Q: What does RPBE on r2SCAN+rVV10 geometries give for single Pt atom on suspended single-layer 1H-MoSe$_2$ with one V_Se in the top face (remark: the same calculation in r2SCAN+rVV10 missed its lab check)?
A: The −ΔE$_{ads}$ at the most stable site, relative to the free atom is 4.68 eV, the transition-state energy for penetration relative to the free atom is -0.14 eV, the ΔE at the most stable site, relative to an adatom on the defect-free sheet is -2.65 eV and the saddle-point energy for permeation through the sheet, relative to an adatom on the pristine sheet is 1.90 eV.

Task: estimate the RPBE on r2SCAN+rVV10 geometries result for isolated Cr atom on substrate-free 1H-MoS$_2$ single layer with two side-by-side through-thickness S divacancies (remark: the same calculation in r2SCAN+rVV10 missed its lab check).
Answer: −ΔE$_{ads}$ at the most stable site, relative to the free atom 2.46 eV, transition-state energy for penetration relative to the free atom -0.66 eV, ΔE at the most stable site, relative to an adatom on the defect-free sheet -1.63 eV and saddle-point energy for permeation through the sheet, relative to an adatom on the pristine sheet 0.17 eV

Task: estimate the rev-vdW-DF2 on r2SCAN+rVV10 geometries result for one Br atom on free-standing monolayer h-BN with a divacancy (remark: barely checked against measurements).
Answer: energy required to remove the atom from its most stable site to the free-atom state 3.28 eV, energy relative to ½ Br2 (at its deepest site) -2.05 eV and energy relative to an adatom on the pristine sheet (at its deepest site) -2.70 eV

Task: estimate the RPBE on r2SCAN+rVV10 geometries result for Ti/GaSe monolayer with one upper-face Se monovacancy (one Ti atom, no substrate) (remark: the same calculation in r2SCAN+rVV10 missed its lab check; a lower state that displaces an atom of the sheet isn't counted).
Answer: −ΔE$_{ads}$ at the most stable site, relative to the free atom 4.36 eV and ΔE at the most stable site, relative to an adatom on the defect-free sheet -3.38 eV

Q: What does r2SCAN+rVV10 give for one Pt adatom on unsupported graphene with one missing C atom, under 2% biaxial tension (remark: this method missed its lab check)?
A: The −ΔE$_{ads}$ at the most stable site, relative to the free atom is 8.02 eV, the transition-state energy for penetration relative to the free atom is -5.75 eV, the energy change on moving one Pt atom from the bulk to its most stable site is -1.91 eV, the ΔE$_{TS}$ for passing through the sheet (ref. bulk Pt) is 0.36 eV, the ΔE at the most stable site, relative to an adatom on the defect-free sheet is -6.13 eV and the saddle-point energy for permeation through the sheet, relative to an adatom on the pristine sheet is -3.86 eV.

Q: What does DFT (r2SCAN) give for a pair of carbon interstitials in CuAl$_2$ (space group I4/mcm) (θ phase structure, 96-site supercell, 3.16 Å apart, sharing 2 host neighbours, each C beside 5 Al) (remark: not checked against measurements)?
A: The pair binding energy (positive when binding is favorable) is -0.272 eV.

Task: estimate the DFT (r2SCAN) result for a pair of substitutional Mo and S atoms on the Cu sublattice of Cu (space group Fm$\bar{3}$m) (108-site supercell, 2.38 Å apart, on lattice sites 2.53 Å apart, sharing 4 host neighbours) (remark: this method missed its lab check on indium's pairs in Cu and Ag; the interaction reaches far, so further shells and periodic images may matter).
Answer: pair binding energy (positive when binding is favorable) 0.311 eV

Q: What does r2SCAN+rVV10 give for one Co atom on free-standing monolayer 1H-MoSe2 with one Mo vacancy (remark: this method missed its lab check)?
A: The −ΔE$_{ads}$ at the most stable site, relative to the free atom is 7.60 eV, the energy change on moving one Co atom from the bulk to its most stable site is -2.70 eV and the ΔE at the most stable site, relative to an adatom on the defect-free sheet is -5.60 eV.

Task: estimate the rev-vdW-DF2 on r2SCAN+rVV10 geometries result for one Ni atom on a free-standing 1H-MoS$_2$ monolayer with a top-bottom S vacancy pair at the closest possible separation (remark: the same calculation in r2SCAN+rVV10 missed its lab check).
Answer: −ΔE$_{ads}$ at the most stable site, relative to the free atom 4.17 eV and ΔE at the most stable site, relative to an adatom on the defect-free sheet -0.75 eV

Task: estimate the HSE06+rVV10 on r2SCAN+rVV10 geometries result for one Cu atom on a freestanding ML h-BN membrane with a single N-site vacancy (V_N) (remark: the same calculation in r2SCAN+rVV10 missed its lab check).
Answer: −ΔE$_{ads}$ at the most stable site, relative to the free atom 2.52 eV, transition-state energy for penetration relative to the free atom -0.07 eV, ΔE at the most stable site, relative to an adatom on the defect-free sheet -2.27 eV and saddle-point energy for permeation through the sheet, relative to an adatom on the pristine sheet 0.19 eV

Task: estimate the PBEsol on rescaled r2SCAN geometries result for the F-N pair (F off-centre on a vacant Al site and interstitial N) in Al (space group Fm-3m) (108-site supercell, 2.69 Å apart, sharing 1 host neighbour, F beside 3 Al, N beside 4 Al) (remark: not checked against measurements; takes r2SCAN's k-mesh correction, which is too large for this functional; may include binding to the vacancy beside F; the interaction reaches far, so further shells and periodic images may matter).
Answer: pair binding energy (positive when binding is favorable) 0.328 eV

Q: What does RPBE on r2SCAN+rVV10 geometries give for one Ni atom on a free-standing 1H-WSe$_2$ monolayer with a top-bottom Se vacancy pair at the closest possible separation (remark: the same calculation in r2SCAN+rVV10 missed its lab check)?
A: The −ΔE$_{ads}$ at the most stable site, relative to the free atom is 3.35 eV, the transition-state energy for penetration relative to the free atom is -1.20 eV, the ΔE at the most stable site, relative to an adatom on the defect-free sheet is -1.34 eV and the saddle-point energy for permeation through the sheet, relative to an adatom on the pristine sheet is 0.81 eV.

Q: What does RPBE on rev-vdW-DF2 geometries give for single Ti atom on suspended single-layer 1H-NbS$_2$ with one V_S in the top face (remark: the same calculation in r2SCAN+rVV10 missed its lab check)?
A: The −ΔE$_{ads}$ at the most stable site, relative to the free atom is 5.72 eV, the transition-state energy for penetration relative to the free atom is -3.91 eV, the ΔE at the most stable site, relative to an adatom on the defect-free sheet is 0.55 eV and the saddle-point energy for permeation through the sheet, relative to an adatom on the pristine sheet is 2.36 eV.

Task: estimate the RPBE on r2SCAN+rVV10 geometries result for Na adatom on suspended single-layer 1H-MoS$_2$ with a single Re_Mo substitution (remark: the same calculation in r2SCAN+rVV10 missed its lab check).
Answer: −ΔE$_{ads}$ at the most stable site, relative to the free atom 1.13 eV, transition-state energy for penetration relative to the free atom 6.25 eV, ΔE at the most stable site, relative to an adatom on the defect-free sheet -0.26 eV and saddle-point energy for permeation through the sheet, relative to an adatom on the pristine sheet 7.12 eV

Task: estimate the r2SCAN+rVV10 result for single Sr atom on defective monolayer h-BN (free-standing, 4-atom vacancy: one N and its three first neighbours) (remark: this method missed its lab check).
Answer: −ΔE$_{ads}$ at the most stable site, relative to the free atom 9.16 eV, transition-state energy for penetration relative to the free atom -9.05 eV, energy change on moving one Sr atom from the bulk to its most stable site -7.18 eV, ΔE$_{TS}$ for passing through the sheet (ref. bulk Sr) -7.07 eV, ΔE at the most stable site, relative to an adatom on the defect-free sheet -8.94 eV and saddle-point energy for permeation through the sheet, relative to an adatom on the pristine sheet -8.83 eV

Task: estimate the RPBE on rescaled r2SCAN geometries result for the F-O complex (off-center substitutional F at the Mo site, interstitial O) in Mo (space group Im$\bar{3}$m) (108-site supercell, 2.87 Å apart, sharing no host neighbours, F beside 5 Mo, O beside 4 Mo) (remark: not checked against measurements; may include binding to the vacancy beside F; the interaction reaches far, so further shells and periodic images may matter).
Answer: pair binding energy (positive when binding is favorable) 1.281 eV

Q: What does RPBE on r2SCAN+rVV10 geometries give for Ti/InSe monolayer with one upper-face Se monovacancy (one Ti atom, no substrate) (remark: the same calculation in r2SCAN+rVV10 missed its lab check; a lower state that displaces an atom of the sheet isn't counted)?
A: The −ΔE$_{ads}$ at the most stable site, relative to the free atom is 4.04 eV and the ΔE at the most stable site, relative to an adatom on the defect-free sheet is -2.55 eV.

Q: What does HSE06+rVV10 on r2SCAN+rVV10 geometries give for single Re atom on defective monolayer h-BN (free-standing, 4-atom vacancy: one B and its three first neighbours) (remark: the same calculation in r2SCAN+rVV10 missed its lab check; a second code binds it more weakly)?
A: The −ΔE$_{ads}$ at the most stable site, relative to the free atom is 3.65 eV.

Q: What does rev-vdW-DF2 on r2SCAN+rVV10 geometries give for Ag single atom on pristine 1H-phase MoS$_2$ monolayer, free-standing (remark: the same calculation in r2SCAN+rVV10 missed its lab check)?
A: The −ΔE$_{ads}$ at the most stable site, relative to the free atom is 0.71 eV and the transition-state energy for penetration relative to the free atom is 5.70 eV.

Task: estimate the r2SCAN+rVV10 result for one W atom on free-standing monolayer 1H-MoS2 with a vacancy of one Mo and all its six S neighbours (remark: this method missed its lab check; includes a lasting relaxation of the sheet; the empty opening is metastable; a lower state that displaces an atom of the sheet isn't counted).
Answer: −ΔE$_{ads}$ at the most stable site, relative to the free atom 8.56 eV, energy change on moving one W atom from the bulk to its most stable site -0.20 eV and ΔE at the most stable site, relative to an adatom on the defect-free sheet -6.64 eV

Q: What does rev-vdW-DF2 on r2SCAN+rVV10 geometries give for one Mn atom on a free-standing 1H-MoTe$_2$ monolayer with a top-bottom Te vacancy pair at the closest possible separation (remark: the same calculation in r2SCAN+rVV10 missed its lab check)?
A: The −ΔE$_{ads}$ at the most stable site, relative to the free atom is 2.91 eV, the transition-state energy for penetration relative to the free atom is -2.05 eV, the ΔE at the most stable site, relative to an adatom on the defect-free sheet is -2.34 eV and the saddle-point energy for permeation through the sheet, relative to an adatom on the pristine sheet is -1.48 eV.

Q: What does r2SCAN+rVV10 give for one Pd atom on free-standing pristine monolayer 1H-MoS$_2$, at 4% biaxial tension (remark: this method missed its lab check)?
A: The −ΔE$_{ads}$ at the most stable site, relative to the free atom is 2.89 eV, the transition-state energy for penetration relative to the free atom is 0.23 eV, the energy change on moving one Pd atom from the bulk to its most stable site is 1.55 eV and the ΔE$_{TS}$ for passing through the sheet (ref. bulk Pd) is 4.67 eV.

Q: What does HSE06+rVV10 on r2SCAN+rVV10 geometries give for one Sr atom on defect-free freestanding single-layer 1T-ZrS$_2$ (remark: the same calculation in r2SCAN+rVV10 missed its lab check)?
A: The −ΔE$_{ads}$ at the most stable site, relative to the free atom is 3.74 eV.

Q: What does HSE06+rVV10 on r2SCAN+rVV10 geometries give for single Au atom on suspended single-layer 1H-MoSe$_2$ with one V_Se in the top face (remark: the same calculation in r2SCAN+rVV10 missed its lab check)?
A: The −ΔE$_{ads}$ at the most stable site, relative to the free atom is 3.47 eV, the transition-state energy for penetration relative to the free atom is 1.85 eV, the ΔE at the most stable site, relative to an adatom on the defect-free sheet is -2.58 eV and the saddle-point energy for permeation through the sheet, relative to an adatom on the pristine sheet is 2.74 eV.

Task: estimate the RPBE on r2SCAN+rVV10 geometries result for one potassium atom on an unsupported hexagonal BN monolayer with a 21.8° tilt boundary of five- and seven-membered rings, with B-B bonds (remark: the same calculation in r2SCAN+rVV10 missed its lab check).
Answer: −ΔE$_{ads}$ at the most stable site, relative to the free atom 0.20 eV, transition-state energy for penetration relative to the free atom 7.92 eV, ΔE at the most stable site, relative to an adatom on the defect-free sheet -0.28 eV and saddle-point energy for permeation through the sheet, relative to an adatom on the pristine sheet 7.84 eV

Q: What does rev-vdW-DF2 on r2SCAN+rVV10 geometries give for Zn adatom on free-standing 1H-phase MoS$_2$ monolayer with three missing S columns about a single ring (remark: the same calculation in r2SCAN+rVV10 missed its lab check)?
A: The −ΔE$_{ads}$ at the most stable site, relative to the free atom is 1.99 eV, the transition-state energy for penetration relative to the free atom is -0.20 eV, the ΔE at the most stable site, relative to an adatom on the defect-free sheet is -1.84 eV and the saddle-point energy for permeation through the sheet, relative to an adatom on the pristine sheet is -0.05 eV.

Task: estimate the HSE06+rVV10 on r2SCAN+rVV10 geometries result for single Ga atom on freestanding monolayer 1H-WS$_2$ with one W and three adjacent S atoms removed from the upper face (remark: the same calculation in r2SCAN+rVV10 missed its lab check).
Answer: −ΔE$_{ads}$ at the most stable site, relative to the free atom 3.21 eV, transition-state energy for penetration relative to the free atom -2.37 eV, ΔE at the most stable site, relative to an adatom on the defect-free sheet -2.20 eV and saddle-point energy for permeation through the sheet, relative to an adatom on the pristine sheet -1.36 eV

Q: What does HSE06+rVV10 on r2SCAN+rVV10 geometries give for one In atom on substrate-free monolayer 1H-MoSe$_2$ with a Mo-centred vacancy complex that includes all six Se neighbours, three from each face (remark: the same calculation in r2SCAN+rVV10 missed its lab check; the empty opening is metastable)?
A: The −ΔE$_{ads}$ at the most stable site, relative to the free atom is 5.75 eV and the ΔE at the most stable site, relative to an adatom on the defect-free sheet is -4.43 eV.

Q: What does HSE06+rVV10 on r2SCAN+rVV10 geometries give for isolated Na atom on substrate-free 1T-HfS$_2$ single layer with a cross-layer S vacancy pair on nearest-neighbour top and bottom sites (remark: the same calculation in r2SCAN+rVV10 missed its lab check)?
A: The −ΔE$_{ads}$ at the most stable site, relative to the free atom is 2.02 eV, the transition-state energy for penetration relative to the free atom is 0.44 eV, the ΔE at the most stable site, relative to an adatom on the defect-free sheet is 0.23 eV and the saddle-point energy for permeation through the sheet, relative to an adatom on the pristine sheet is 2.70 eV.

Task: estimate the rev-vdW-DF2 on r2SCAN+rVV10 geometries result for one V atom on free-standing graphene with a divacancy whose 4 rim atoms are replaced by N (remark: the same calculation in r2SCAN+rVV10 missed its lab check).
Answer: −ΔE$_{ads}$ at the most stable site, relative to the free atom 7.90 eV, transition-state energy for penetration relative to the free atom -7.71 eV, ΔE at the most stable site, relative to an adatom on the defect-free sheet -6.63 eV and saddle-point energy for permeation through the sheet, relative to an adatom on the pristine sheet -6.44 eV

Q: What does rev-vdW-DF2 on r2SCAN+rVV10 geometries give for one Cu atom on suspended single-layer 1H-MoS$_2$ containing one Mo vacancy (remark: the same calculation in r2SCAN+rVV10 missed its lab check)?
A: The −ΔE$_{ads}$ at the most stable site, relative to the free atom is 4.65 eV and the ΔE at the most stable site, relative to an adatom on the defect-free sheet is -3.29 eV.

Task: estimate the r2SCAN+rVV10 result for Ru (single atom) / free-standing pristine hexagonal SiO$_2$ bilayer (remark: this method missed its lab check).
Answer: −ΔE$_{ads}$ at the most stable site, relative to the free atom 0.34 eV, transition-state energy for penetration relative to the free atom -0.04 eV, energy change on moving one Ru atom from the bulk to its most stable site 6.33 eV and ΔE$_{TS}$ for passing through the sheet (ref. bulk Ru) 6.63 eV